Calculated properties

With r2SCAN+rVV10, we obtain for a (0 1 0) slab of PtCu3 in C2/m (4.1-Å-thick slab) a N(E) within ~0.2 eV of E_F of 0.442 states/eV per atom.
With LDA, we obtain for a two-dimensional (2D) nanosheet of ZrSeTe in P3m1 (1L nanosheet) a N(E) within ~0.2 eV of E_F of 0.272 states/eV per atom.
Calculations on the (001) surface of NbS2 in P42/mnm (6.6 Å film) with vdW-DF-C09 yield a N(E) within ~0.2 eV of E_F of 0.648 states/eV per atom.
With vdW-DF-cx, we obtain for Hf2S (dihafnium sulfide) in P63/mmc a N(E) within ~0.2 eV of E_F of 0.429 states/eV per atom.
Calculations on a (1 0 0) slab of FeCoB2 in I-4m2 (5.8-Å-thick slab) with r²SCAN yield a N(E) within ~0.2 eV of E_F of 0.540 states/eV per atom, a DOS spin polarization near E_F of -24.21 % and a maximum atom-resolved spin moment of 2.176 μ_B.
With GGA-PBEsol, we obtain for the (110) surface of TaNbRu2 in P4/mmm (4.3 Å film) a N(E) within ~0.2 eV of E_F of 1.029 states/eV per atom.
With GGA-PBEsol, we obtain for CrB-type niobium monoboride a N(E) within ~0.2 eV of E_F of 0.236 states/eV per atom and a Fermi-surface average of v_F of 5.987 10⁵ m/s.
Calculations on rock-salt HfC in Fm-3m with rVV10 yield a N(E) within ~0.2 eV of E_F of 0.140 states/eV per atom.